{"formula": "amorphous Ga2O3", "case": "Ga atom (neighbours O at 1.81, 1.85, 1.87 and 1.96 Å; nearest metal Ga at 2.80 Å; 4.53 Å from the defect) at an O vacancy (charge +1; the missing O was bonded to 3 Ga; nearest metals Ga at 1.7 Å, Ga at 2.3 Å, Ga at 3.1 Å, Ga at 3.3 Å and Ga at 3.6 Å)", "xc": "HSE06 on r2SCAN geometries", "remark": "not checked against measurements; a learned potential made the glass; this method's Ga and In couplings were 30 to 70% too small in two measured radicals; the isotropic part lacks core polarization; this form is never the stable one in HSE06", "isotropic ⁶⁹Ga hyperfine interaction A_iso [MHz]": 31.2, "principal value of A(⁶⁹Ga) with the smallest magnitude [MHz]": 28.0, "intermediate-magnitude ⁶⁹Ga A-tensor principal component [MHz]": 28.2, "largest-magnitude ⁶⁹Ga A-tensor principal component [MHz]": 37.5}
{"formula": "amorphous Ga-Zn-O with Ga:Zn = 5:1", "case": "Ga atom (neighbours O at 1.87, 1.94, 2.02 and 2.04 Å; H at 1.68 Å; nearest metal Ga at 3.02 Å; 1.68 Å from the defect) at an O vacancy holding one H (charge 0; as H on metal; the missing O was bonded to 3 Ga; nearest metals Ga at 1.5 Å, Ga at 1.8 Å, Ga at 2.1 Å, Ga at 3.2 Å and Ga at 3.7 Å)", "xc": "LAK on r2SCAN geometries", "remark": "not checked against measurements; a learned potential made the glass; the isotropic part lacks core polarization; this form is never the stable one in HSE06", "isotropic ⁶⁹Ga hyperfine interaction A_iso [MHz]": 389, "principal value of A(⁶⁹Ga) with the smallest magnitude [MHz]": 365, "intermediate-magnitude ⁶⁹Ga A-tensor principal component [MHz]": 367, "largest-magnitude ⁶⁹Ga A-tensor principal component [MHz]": 437}